Simulation summary

Compound  System  Theory  Remark  Energy of the solute at its most stable segregation site minus that on a substitutional site in bulk CuAl2 [eV]
Cu replacing Al at the θ-CuAl2(001)/WC-type TaN(0001) coincidence interface (Al-terminated CuAl2, N-terminated TaN)  interface area per antisite atom 1.08 nm², commensurate at 3:15 surface cells, 15° twist, TaN strains 0.1% / -3.7%  r²SCAN  not checked against measurements; an idealized interface, with no sites tried inside the TaN  -0.67